DFT results

Mg14ZnFeO16 (space group P4/mmm) by r2SCAN+U → root mean square atomic displacement (Mg, ∥ c, 298 K) 0.064 angstrom, rms thermal displacement of Mg atoms normal to the c axis at 298 K 0.064 angstrom, root mean square atomic displacement (Zn, ∥ c, 298 K) 0.064 angstrom, rms thermal displacement of Zn atoms normal to the c axis at 298 K 0.068 angstrom, root mean square atomic displacement (Fe, ∥ c, 298 K) 0.064 angstrom, rms thermal displacement of Fe atoms normal to the c axis at 298 K 0.060 angstrom
Mg2InSbN4 (space group Pmn21, no. 31) by r²SCAN → Sb rms displacement from equilibrium along a, ⟨u_a²⟩^(1/2), at 298 K 0.059 angstrom, rms displacement of Sb along the b axis at 298 K 0.061 angstrom, root mean square atomic displacement (Sb, ∥ c, 298 K) 0.062 angstrom, N rms displacement from equilibrium along a, ⟨u_a²⟩^(1/2), at 298 K 0.073 angstrom, rms displacement of N along the b axis at 298 K 0.073 angstrom, root mean square atomic displacement (N, ∥ c, 298 K) 0.075 angstrom